Computed values

[DFT (r2SCAN)] LiF (space group Fm-3m), (100) surface: valence band maximum below the vacuum level = 8.08 eV; vs experiment: LiF (Fm-3m): ionisation energy = 12 eV (photoemission threshold, Eg + Ea)
[DFT (r2SCAN)] monocalcium silicate-walstromite, (001) facet: surface energy = 0.50 J m-2
[optB86b-vdW] Ba2Ru (space group P-3m1): formation energy = 0.53 eV/atom
[DFT (r2SCAN)] Ta3C (space group C2/m), no spin: formation energy = -0.48 eV/atom
[DFT (r2SCAN)] layered LiTiO2 (space group R-3m): formation energy = -2.84 eV/atom
[DFT (r2SCAN)] Ni3PtSi4 (space group P21/m): elastic shear modulus = 91 GPa, Young's modulus E = 235 GPa
[DFT (r2SCAN)] C15 TiFe2 (space group Fd-3m): mass per unit volume = 6.66 g/cm³, E_compound − E_competing phases = -64 meV per atom, energy of cohesion = 4.89 eV/atom, DOS(EF) = 0.70 per eV per atom
[DFT (r2SCAN)] YMn2CmO3Se2 (space group C222): site magnetic moment (max.) = 6.33 μ_B, μ0M = 0.00 T, energy change from FM to the most stable non-FM ordering = -156 meV per magnetic atom